Simulation summary

Task: estimate the harmonic transition-state theory on r2SCAN+rVV10//rev-vdW-DF2 result for the elementary step AlH(CH₃)₂* ⟶ AlH(CH₃)* + CH₃* on Al₃Ta(110) (Al termination) precovered with 8.6 CH₃/nm² (1.4 nm² cell) (remark: the same calculation in rev-vdW-DF2 missed its lab check on clean surfaces' barriers; the layer has a lower arrangement that the search missed; the surface itself rearranges; the layer rearranges into a higher form than its reference, and a lower one may exist; any barrier to entering the layer is left out; only an estimate, as no saddle converged; may be too fast, as any rise to the separated fragments isn't counted; a reactant or product has no intact minimum).
Answer: log₁₀ of the reaction probability per gas-surface collision at 300 °C, without blocking by the layer -6.8

Q: What does transition-state theory with Eckart tunneling on ωB97M-V//ωB97X-D3(BJ) give for the gas-phase proton-transfer reaction W(OH)₃F₃ + H₂O → W(OH)₄F₂ + HF (remark: this method missed its lab check on rates)?
A: The log10 k_HPL at 100 °C (k in cm³/molecule/s) is -22.6, the log10 k_HPL at 200 °C (k in cm³/molecule/s) is -20.8, the log10 k_HPL at 300 °C (k in cm³/molecule/s) is -19.6 and the log10 k_HPL at 400 °C (k in cm³/molecule/s) is -18.7.

Task: estimate the DD-PBE0 on HSE06 geometries result for W on Hf's site next to Y on Zr's site in HfZrO4 (Pc) (polar orthorhombic phase, Hf and Zr in alternate (001) planes, charge -1, spin 1, about C1 symmetry, nucleus: Zr with 7 O at 2.04 to 2.25 Å, 3.44 Å from the atom with the most spin) (remark: not checked against measurements).
Answer: e²qQ/h (⁹¹Zr) 17.0 MHz

Task: estimate the GGA-PBEsol result for the band of the Si-O stretch of O bonded to two Al and Si (one mode per cell) at the reacting site before the step O-H* + O-SiMe2(NMe2)* → (O)2SiMe2* + HNMe2 (earlier: SiMe2(NMe2)2 binds at O-H and loses NMe2 as HNMe2) on hydroxyl-covered (0001) face of alpha-Al₂O₃ with 15.3 bridged OH groups/nm² (1.4 nm² cell) (remark: not checked against measurements).
Answer: infrared band strength per cell for out-of-plane polarisation 160 km/mol

Task: estimate the r2SCAN+rVV10//rev-vdW-DF2 result for CH₃C(ads) on RuAl(110), mixed Al–Ru termination (1.01 nm² cell) (remark: not checked against measurements; a forced packing, past saturation; the slab's lower magnetic state isn't used).
Answer: adsorbate formation energy averaged over the layer, 11.8 nm⁻², with chemical potentials set by CH₄(g) and H₂(g) 2.56 eV

Task: estimate the PBEsol on rescaled r2SCAN geometries result for cleavage along the (0001) plane of BeO (beryllium oxide) (P6₃mc, #186) (wurtzite structure, cut between atomic planes 1.65 Å apart, with Be outermost on one side and O on the other) (remark: not checked against measurements).
Answer: peak cohesive stress in unrelaxed cleavage, approximated by the stress at r2SCAN's peak-stress opening 55.6 GPa

Task: estimate the HSE06 result for Co on Al's site in rhombohedral LaAlO3 (R-3c) (in its lowest form at each charge) (remark: rough, as the host's stress is far from linear; not checked against measurements).
Answer: pressure coefficient of ε(0/-1) − EV 59 meV/GPa and linear pressure coefficient of E_CBM − ε(0/-1) -68 meV/GPa

Task: estimate the rev-vdW-DF2 with HSE06 band edges result for a bromine substitutional on nitrogen in Al₇BN₈ (Cm, #8) (an ordered alloy, on the 2a site with 1 B + 3 Al neighbours at a mean 1.83 Å, with the pure elements as reservoirs) (remark: a lower state may be missing; not converged with the cell's size; not checked against measurements).
Answer: defect formation enthalpy with the Fermi energy at midgap 4.74 eV and stable charge state q at midgap EF 2 e

Task: estimate the RPBE//rev-vdW-DF2 result for the step in which adsorbed CHCHO and adsorbed O react to give adsorbed CHCO and adsorbed OH on Ir(100) (remark: a much lower path may exist).
Answer: ΔE‡ from the separately adsorbed reactants 1.16 eV

Q: What does LAK on r2SCAN geometries give for a Zn atom (bonded to 4 O; 2.57 Å from the defect) at interstitial H (charge -1; as a hydroxyl; nearest metals Zn at 2.4 Å, Zn at 2.4 Å, Zn at 2.5 Å, Zn at 2.6 Å and Zn at 2.6 Å) in amorphous In-Zn-O with In:Zn = 1:5 (remark: such values missed their lab check; a learned potential made the glass; it may ionize in a larger cell; metals trap two of the electrons, and in HSE06 such forms are almost never as stable as charge +1; includes a lasting rearrangement of the glass)?
A: The ⁶⁷Zn NQCC (C_Q) is 21.0 MHz.

Task: estimate the HISS result for N on O's site near the interface of Al2O3 on GaN(0001) (1.8 Å into the amorphous Al2O3 from interface 2, the N face, (000-1), of GaN against Al2O3, at a site bonded to 3 Al) (remark: one site in one model; a metastable level in HSE06; the same calculation in HSE06 missed its lab check).
Answer: +1/0 CTL relative to the GaN VBM 0.83 eV

Task: estimate the r²SCAN result for V_O near the interfaces of a HfO₂/SiO₂ bilayer on Si(001) (0.4 Å into the amorphous SiO2 from interface 3, the second interface of SiO2 with HfO2, at a site bonded to 2 Hf + 1 Si) (remark: one site in one model; shallow levels aren't counted).
Answer: stable charge state throughout the Si band gap 0.00 e